DFT (r2SCAN) predicts that Al4 In1 P4 Sb1 in Cm, no. 8 has a hole mass (harmonic mean over directions) of 0.345 m_e, a highest zone-centre vibration of the computed cell of 439.1 cm⁻¹ and an energy of mixing from InAl4Sb5 and InAl4P5 in the Cm structure of 38.87 meV/atom.